{"compound": "ScAlO₃(001) surface", "space_group": "C2/m, No. 12", "system": "6.4 Å film", "method": "RPBE", "remark": "doubtful: it includes the strain energy of another functional's geometry", "surface energy γ [J m-2]": 0.83}
{"compound": "L12 TiCo₃(111) surface", "system": "4.1 Å film", "method": "DFT-PBEsol", "remark": "doubtful", "near-Fermi-level density of states (DOS, window half-width ≈ 0.2 eV) [states/eV per atom]": 1.253, "spin polarisation near the Fermi level [%]": -59.92, "maximum atom-resolved spin moment [μ_B]": 1.297}
{"compound": "Sr2LaIn", "space_group": "Fm-3m", "method": "r²SCAN+rVV10", "remark": "doubtful: it includes the strain energy of another functional's geometry", "formation energy per atom [eV atom⁻¹]": -0.02}
{"compound": "demicheleite-(I) (BiSI)", "space_group": "Pnma, No. 62", "system": "neutral bismuth vacancy, 24-atom cell", "method": "DFT-r2SCAN", "net spin magnetisation per cell [μ_B]": 0.999, "maximum atom-resolved spin moment [μ_B]": 0.179}
{"compound": "ordered Na₂Si₀.₅Ge₀.₅S₂O", "space_group": "Cm, No. 8", "method": "SevenNet-l3i5 (machine-learned potential)", "cell volume per atom [Å^3/atom]": 21.3}
{"compound": "diamond (C)", "system": "(110) slab, 7.5 Å film, hydrogen-capped", "method": "DFT-r2SCAN", "conduction band minimum below the vacuum level [eV]": 0.65}
{"compound": "ordered In₀.₅Ga₀.₅S₀.₅Se₀.₅", "space_group": "R3m, No. 160", "method": "SevenNet-0+D3(BJ) (machine-learned potential)", "G_VRH [GPa]": 15.20, "aggregate Young's modulus Y (VRH) [GPa]": 39.34, "second-order elastic constant C11 [GPa]": 79.57, "second-order elastic constant C12 [GPa]": 29.23, "second-order elastic constant C13 [GPa]": 10.33, "second-order elastic constant C33 [GPa]": 45.58}
{"compound": "Hf₆Al₂CN(110) surface", "space_group": "C2/m, No. 12", "system": "12.7 Å film", "method": "DFT-r2SCAN", "vacuum work function [eV]": 3.40}